DFT results

1. clean Si(001)-2×1 with +3.0% in-plane biaxial strain, reaction SiH4(g) → SiH3* + H* (dissociative adsorption) at the two atoms of one dimer (bare Si and bare Si), A = 2.51 nm² per surface cell: transition-state theory on RPBE//r²SCAN+rVV10 (remark: r2SCAN+rVV10 missed its lab check on barriers) lg(r/s⁻¹) per free surface site, gas → TS, 1 Torr, 400 °C 0.8, lg(r/s⁻¹) per free surface site, gas → TS, 1 Torr, 600 °C 1.3, lg(r/s⁻¹) per free surface site, gas → TS, 1 Torr, 800 °C 1.7, lg(r/s⁻¹) per free surface site, gas → TS, 1 Torr, 1000 °C 2.0
2. amorphous SiO2 with 4.1 Si-CH3 per nm², etch step (*O)2Si(CH3)2 + HCl(g) → (*O)2SiCl(CH3) + CH4(g) (HCl replacing CH3), at the Si that starts bonded to O at 1.64, O at 1.65, C at 1.84 and C at 1.85 Å, whose 1.84 Å bond breaks, 1.45 nm² cell: transition-state theory on r²SCAN+rVV10 (remark: this method missed its lab check on barriers; may include the release of crowding strain; one patch of a glass that a learned potential made; one site of one small amorphous model) common logarithm of the rate in s⁻¹ per empty site for crossing the barrier from the gas at 1 Torr and 25 °C -23.9, common logarithm of the rate in s⁻¹ per empty site for crossing the barrier from the gas at 1 Torr and 250 °C -12.6, common logarithm of the rate in s⁻¹ per empty site for crossing the barrier from the gas at 1 Torr and 600 °C -6.6, decadic logarithm of the barrier-crossing rate constant in s⁻¹ from the adsorbed state at 25 °C -19.5, decadic logarithm of the barrier-crossing rate constant in s⁻¹ from the adsorbed state at 250 °C -6.3, decadic logarithm of the barrier-crossing rate constant in s⁻¹ from the adsorbed state at 600 °C 0.7